First-principles data

AgBSiO4 in I-4, #82 by MS-PBEl → electron effective mass 0.50 m0
MgAg2Te2 in P-3m1, #164 by HSE (remark: doubtful) → electron effective mass 0.22 m0
CaAgSeCl in R-3m by rVV10 → electron effective mass 0.30 m0
CsRbS in P42/mmc, #131 by r²SCAN → electron effective mass 0.36 m0
Rb2MgSnSe4 in I-4 by r²SCAN → electron effective mass 0.37 m0
ZrTi3N4O2 in Cm by DFT-LDA (remark: doubtful) → electron effective mass 0.70 m0
CaMg2CdO4 in Cmmm, #65 by r2SCAN+D3(BJ)-ATM → electron effective mass 0.32 m0
ZnCd2O3 in Cmc21, #36 by HSE → electron effective mass 0.19 m0
MgPb3Sn2Te6 in P3m1, #156 by GGA-PBEsol (remark: doubtful) → electron effective mass 0.14 m0
KZnSO4F in C2/c, #15 by PBEsol+D3 → electron effective mass 0.52 m0
Au2Al2SeS3 in P1, #1 by PBEsol+D3 → electron effective mass 0.26 m0
Cs2Sn2Cl5I in Amm2, #38 by r²SCAN → electron effective mass 0.27 m0